Computed values

According to r²SCAN, from the Fermi surface, Pt$_3$Au$_2$ [R$\bar{3}$m] has a mean plasma frequency of 6.71 eV.

According to r²SCAN+rVV10, TlCoTe2 [P-3m1] has a volume of 25.1 Å³/atom.

At the HSE06 hybrid DFT level, NaSr2NdTi4O12 [P-42m] (remark: 4f levels left out) shows a calculated band gap of 3.47 eV.

At the r2SCAN meta-GGA level, the (110) facet of Mn$_3$CoSi [P2$_1$3] shows a surface energy of 1.97 J/m2.